Compound  Symmetry  Functional  Unit cell dimension a [Å]  b lattice parameter [Å]  Lattice constant c [Å]
orthorhombic V₈Co₂O₁₅F₅  Amm2  PBE+U  15.07  6.383  6.774